Calculated properties

Calculations on the reaction O-[C8H11O2Si]* + MoO2Cl2 → O-MoOCl2(O[C8H11O2Si])* at a full inhibitor layer of trimethoxy(phenyl)silane (bound by SiPh(OMe)3 + H* → SiC8H11O2* + CH4O; 2.1 per nm²), less one molecule per cell, on amorphous SiO2 with 4.1 OH per nm² (1.45 nm² cell) with rev-vdW-DF2//r2SCAN+rVV10 (remark: not checked against measurements; one patch of a glass that a learned potential made; the reference layer relaxed to a lower form; the slab has a lower form) yield a transition-state energy relative to the separated reactants of 1.00 eV, a surface reaction barrier starting from the adsorbed state of 1.80 eV and a reaction energy before product desorption, relative to the separated reactants of 0.03 eV.